Calculated properties

Q: What does RPBE give for O impurity at the fcc Rh Σ9 (114)[1-10] symmetric tilt GB (number of solute atoms per unit GB area = 0.82 nm⁻²) (remark: the same calculation in r2SCAN missed its lab check)?
A: The segregation energy from its most stable site in bulk Rh (negative if bound) (most stable site) is -1.13 eV.

Task: estimate the DFT-PBEsol result for lateral Ir diffusion within the coincidence-lattice interface of Rh(111) on Ti-terminated TiN(111) (domain-matched at 16:13 surface unit cells, 13.9° twist, TiN carrying strains of -0.4% and -0.4%) (remark: the same calculation in r2SCAN missed its lab check; an idealized interface; metastable, as the host can rebuild around the defect).
Answer: segregation energy from its most stable site in bulk Rh (negative if bound) -0.04 eV